Computed values

- hydrogenated amorphous silicon-carbon alloy (a-SiC:H) with 42 at.% H (model composition Si40C44H60), reaction Si-CH3 + HCl → Si-Cl + CH4 of one molecule with one Si-CH3 bond, for cleavage of one typical Si–C bond of length 1.89 Å, Si center bound to 4 C, departing C bound to 3 H and 1 Si, angles at C of 111°, 111° and 112° to the bond: PBE0-D3(BJ) on r²SCAN+rVV10 geometries (remark: the glass is a bond-switching model) calculated Γ-point band gap of the cell before the molecule is introduced 4.67 eV, calculated Γ–Γ gap of the periodic cell at the reactant-complex geometry 4.68 eV, calculated E_LUMO − E_HOMO at Γ for the TS cell 4.61 eV, calculated zone-center band gap of the reacted supercell 4.67 eV